r2SCAN shifted to the HSE06 gap run on scheelite-type potassium metaperiodate finished: ordinary-ray index of refraction at a wavelength of 589 nm = 1.75, nc(589 nm) = 1.74; vs experimental value: refractive index 1.6205 (tetragonal, single crystal, at 589 nm, in the basal plane, 298 K), refractive index 1.6479 (at 589 nm, along c, 298 K)